{"formula": "ZnBeTe₂", "sg": "Cm", "case": "at a temperature of 300 K", "xc": "r2SCAN+rVV10", "phonon frequency below which 50% of the heat is carried for a grain size of 100 nm [cm^-1]": 65, "phonon frequency below which 90% of the heat is carried for a grain size of 100 nm [cm^-1]": 112}
{"formula": "Ca2Pb", "sg": "Pnma", "case": "at 600 K", "xc": "r2SCAN meta-GGA", "phonon frequency below which 50% of the heat is carried for a grain size of 100 nm [cm^-1]": 32, "phonon frequency below which 90% of the heat is carried for a grain size of 100 nm [cm^-1]": 123}
{"formula": "BaSr₂F₆", "sg": "I4/mmm", "case": "at a temperature of 300 K", "xc": "r2SCAN meta-GGA", "phonon frequency below which 50% of the heat is carried for a grain size of 100 nm [cm^-1]": 78, "phonon frequency below which 90% of the heat is carried for a grain size of 100 nm [cm^-1]": 218}
{"formula": "4H-barium manganite", "sg": "P6₃/mmc", "case": "at a temperature of 600 K", "xc": "r2SCAN+U", "phonon frequency below which 50% of the heat is carried for a grain size of 100 nm [cm^-1]": 86, "phonon frequency below which 90% of the heat is carried for a grain size of 100 nm [cm^-1]": 340}